DFT results

ZrNbF6 (zirconium niobium fluoride) (space group Fm-3m, no. 225) / DFT-PBE / density 3.390 g/cm³ / mean distance to the nearest neighbour 2.085 Å / lattice constant a 8.359 Å / mean distance from the Nb site to its 6 nearest neighbours 2.096 Å
β-Ge3N4, relaxed from P63 / PBE+D3(BJ) / energy relative to the I-43d structure -39.40 meV/atom
MoSSe (space group P63mc), +1.5% biaxial strain in the (0001) plane / GW (G₀W₀@PBE) / calculated smallest direct gap 1.885 eV
Li4AuCuSb2 (lithium gold copper antimonide) (space group R3m, no. 160), biaxially strained by +3% in the (0001) plane / DFT-PBEsol (remark: without LO-TO splitting) / top optical phonon 389 cm-1
NaLiSiH6 (space group F-43m), +0.5% uniaxial strain along [111] / PBEsol+D3(BJ) / lowest optical phonon at the zone centre (negative if imaginary) -200.5 cm⁻¹
SnCuO2 (space group P4mm) / PBE+D3(BJ) / density 5.818 g/cm³ / mean distance to the nearest neighbour 2.032 Å / lattice constant a 3.847 Å / mean distance from the Cu site to its 4 nearest neighbours 1.955 Å
TiZrGe (titanium zirconium germanide) (space group Cmcm, no. 63), biaxially strained by +1.2% in the (001) plane / DFT-PBEsol / longest distance from Ti to its first shell of neighbours 3.395 Å / strain normal to the (001) plane -0.835 %
Fe3Ni (space group P4/mmm) / DFT-PBEsol / density of states within about 0.2 eV of the Fermi level 1.150 states/eV per atom / mean Fermi velocity 2.363 10⁵ m/s / spin polarisation near the Fermi level -55.11 % / largest spin moment on one atom 2.582 μB